According to r2SCAN meta-GGA, a Ga atom (with a share of the trapped electrons; neighbours O at 1.89, 1.92 and 1.96 Å; nearest metal Ga at 2.63 Å; 1.49 Å from the defect) at an O vacancy (charge 0; the missing O was bonded to 2 Ga and 1 Zn; nearest metals Ga at 1.5 Å, Ga at 1.6 Å, Zn at 2.3 Å, Zn at 3.3 Å and Ga at 3.6 Å) in Ga-Zn-O in the amorphous phase (Ga:Zn at. ratio 1:1) (remark: not checked against measurements; a learned potential made the glass; with the core hole its sign may differ) has an initial-state Ga 1s binding-energy shift (relative to its element's mean in the defect-free film) of 0.36 eV and an initial-state Ga 1s binding-energy shift (relative to the same atom without the defect) of 0.30 eV.

At the r2SCAN meta-GGA level, a Ga atom (bonded to 4 O; 3.85 Å from the defect) at an O vacancy holding one H (charge +1; as H on metal; the missing O was bonded to 2 Ga and 1 Zn; nearest metals Ga at 2.0 Å, Ga at 2.0 Å, Zn at 2.6 Å, Ga at 3.1 Å and Ga at 3.3 Å) in amorphous Ga-Zn oxide (Ga:Zn = 5:1) (remark: not checked against measurements; a learned potential made the glass; without the cell's charged background, about 0.2 eV higher per unit of positive charge; with the core hole its sign may differ) shows an initial-state Ga 1s binding-energy shift (relative to its element's mean in the defect-free film) of 0.16 eV and an initial-state Ga 1s binding-energy shift (relative to the same atom without the defect) of -0.01 eV.

At the r2SCAN meta-GGA level, a Ga atom (bonded to 4 O; 3.88 Å from the defect) at an O vacancy holding two H (charge 0; as two H on metals; the missing O was bonded to 1 In and 2 Ga; nearest metals Ga at 2.0 Å, Ga at 2.2 Å, In at 2.3 Å, Ga at 2.8 Å and Ga at 3.5 Å) in In-Ga-O in the amorphous phase (In:Ga at. ratio 1:2) (remark: not checked against measurements; a learned potential made the glass; with the core hole its sign may differ) shows an initial-state Ga 1s binding-energy shift (relative to its element's mean in the defect-free film) of -0.01 eV and an initial-state Ga 1s binding-energy shift (relative to the same atom without the defect) of -0.18 eV.

At the r2SCAN meta-GGA level, a Ga atom (bonded to 5 O; 3.68 Å from the defect) at interstitial H (charge +1; as a hydroxyl; nearest metals Zn at 2.3 Å, Zn at 2.5 Å, Ga at 2.6 Å, Zn at 2.8 Å and Ga at 2.9 Å) in amorphous Ga-Zn oxide (Ga:Zn = 1:2) (remark: not checked against measurements; a learned potential made the glass; includes a lasting rearrangement of the glass; without the cell's charged background, about 0.2 eV higher per unit of positive charge; with the core hole its sign may differ) shows an initial-state Ga 1s binding-energy shift (relative to its element's mean in the defect-free film) of 0.25 eV and an initial-state Ga 1s binding-energy shift (relative to the same atom without the defect) of 0.41 eV.

At the r2SCAN meta-GGA level, a Ga atom (bonded to 5 O; 2.59 Å from the defect) at interstitial H (charge -1; as a hydroxyl; nearest metals Ga at 2.6 Å, In at 2.7 Å, In at 2.9 Å, In at 2.9 Å and Ga at 2.9 Å) in amorphous In-Ga oxide (In:Ga = 1:1) (remark: not checked against measurements; a learned potential made the glass; metals trap two of the electrons, and in HSE06 such forms are almost never as stable as charge +1; without the cell's charged background, about 0.2 eV higher per unit of positive charge; with the core hole its sign may differ) shows an initial-state Ga 1s binding-energy shift (relative to its element's mean in the defect-free film) of 0.27 eV and an initial-state Ga 1s binding-energy shift (relative to the same atom without the defect) of 0.23 eV.

At the r2SCAN meta-GGA level, a Ga atom (bonded to 5 O; 3.39 Å from the defect) at an O vacancy holding one H (charge +1; as H on metal; the missing O was bonded to 1 In and 2 Ga; nearest metals Ga at 2.1 Å, In at 2.5 Å, Ga at 2.6 Å, Ga at 3.2 Å and Ga at 3.4 Å) in amorphous phase of In-Ga-Zn-O with 1:4:1 cation stoichiometry (remark: not checked against measurements; a learned potential made the glass; without the cell's charged background, about 0.2 eV higher per unit of positive charge; with the core hole its sign may differ) shows an initial-state Ga 1s binding-energy shift (relative to its element's mean in the defect-free film) of -0.45 eV and an initial-state Ga 1s binding-energy shift (relative to the same atom without the defect) of 0.03 eV.

According to r2SCAN meta-GGA, a Ga atom (with a share of the trapped electrons; neighbours O at 1.81, 1.88 and 1.89 Å; nearest metal Zn at 2.70 Å; 3.35 Å from the defect) at interstitial H (charge -1; as a hydroxyl; nearest metals Zn at 2.2 Å, Zn at 2.4 Å, Zn at 2.5 Å, In at 3.0 Å and In at 3.1 Å) in amorphous phase of In-Ga-Zn-O with 3:2:1 cation stoichiometry (remark: not checked against measurements; a learned potential made the glass; the structure isn't a minimum in HSE06; it may ionize in a larger cell; metals trap two of the electrons, and in HSE06 such forms are almost never as stable as charge +1; without the cell's charged background, about 0.2 eV higher per unit of positive charge; with the core hole its sign may differ) has an initial-state Ga 1s binding-energy shift (relative to its element's mean in the defect-free film) of 0.14 eV and an initial-state Ga 1s binding-energy shift (relative to the same atom without the defect) of 0.67 eV.

At the r2SCAN meta-GGA level, a Ga atom (bonded to 5 O; 2.53 Å from the defect) at interstitial H (charge -1; as a hydroxyl; nearest metals Ga at 2.4 Å, Ga at 2.5 Å, Ga at 2.7 Å, Ga at 3.3 Å and Ga at 3.3 Å) in amorphous-phase Ga2O3 (remark: not checked against measurements; a learned potential made the glass; metals trap two of the electrons; includes a lasting rearrangement of the glass; without the cell's charged background, about 0.2 eV higher per unit of positive charge; with the core hole its sign may differ) shows an initial-state Ga 1s binding-energy shift (relative to its element's mean in the defect-free film) of -0.06 eV and an initial-state Ga 1s binding-energy shift (relative to the same atom without the defect) of -0.16 eV.